Computed values

trisilylamine adsorbed on bare TiN(100), coverage 0.86 per nm², intact | vdW-DF2 (remark: at best metastable, as a reacted form is lower in r2SCAN+rVV10) | shortest bond from adsorbate Si to surface N 1.78 angstrom